Simulation summary

[r²SCAN+rVV10] Pr4Bi3 intermetallic (I-43d, #220): ΔEf = -1.06 eV per atom
[r²SCAN+U with the gap of HSE06, with independent particles] Cd(VO)2(PO4)2 (Fdd2): film extinction coefficient at 193 nm = 0.77, n_film(193 nm) = 2.25
[Boltzmann equation in the hybrid HSE06] Cd2SnO4 (cadmium tin oxide) (Pbam, #55): ratio of coherences' conductivity κC to total lattice thermal conductivity at room temperature (Boltzmann equation, HSE06) = 7.78 %, κL,max/κL,min (HSE06, 300 K) = 1.93, phonon thermal conductivity κph at room temperature in the direction of poorest heat conduction, calculated with HSE06 = 4.18 W m-1 K-1, average frequency-normalised phonon broadening at room temperature at the HSE06 level = 3.3 %, average κL at room temperature (HSE06, BTE) = 5.80 W m-1 K-1
[r²SCAN+rVV10] PbAu2F8 (lead gold fluoride) (P-1, #2): volume = 13.9 Å^3/atom